{"compound": "TaWC", "space_group": "P3m1", "system": "neutral Ta vacancy, 27-atom cell", "method": "DFT-PBE", "electronic DOS in a window of about ±0.4 eV centered on the Fermi energy [states/eV per atom]": 0.443}